{"compound": "B2 Ba1 Se6", "space_group": "Cmce, #64", "method": "HSE", "calculated smallest direct gap [eV]": 2.64}